Calculated properties

Formula; Space group; Theory; avg. Bader charge (V) [e]; avg. Bader charge (Ru) [e]; avg. Bader charge (P) [e]
orthorhombic VRuP; No. 62; r²SCAN; 1.19; -0.44; -0.76